Computed values

Crystal, Symmetry, Method, Energy of formation [eV/atom]
monoclinic intermetallic Sr3MgAg3, "C2/m, No. 12", r²SCAN, -0.25